Calculated properties

HSE06 (partly with r2SCAN force constants) + T-matrix and Boltzmann transport run on germanium (Ge), Cd at a substitutional site (Cd(Ge)), BTE-RTA, T = 300 K, q = -2, n_def = 1e20 cm⁻³, carrier-phonon scattering not included (remark: the same calculation in r2SCAN missed its lab check on dopants that give free carriers) finished: cut-off frequency below which phonon modes account for 50% of the lattice heat conduction = 0.98 THz, phonon mean-free-path threshold below which 50% of heat conduction occurs = 920 nm
PBEsol (partly with r2SCAN force constants) + T-matrix and Boltzmann transport run on α-aluminum(III) oxide (space group R-3c, no. 167), substitutional Mo impurity at the Al site (Mo(Al)), BTE-RTA, T = 300 K, q = +3, n_def = 1e20 cm⁻³, carrier-phonon scattering not included (remark: the same calculation in r2SCAN missed its lab check on dopants that give free carriers; the defect's scattering is probably a little low; may not be converged in the phonon mesh) finished: cut-off frequency below which phonon modes account for 50% of the lattice heat conduction = 3.8 THz, phonon mean-free-path threshold below which 50% of heat conduction occurs = 44 nm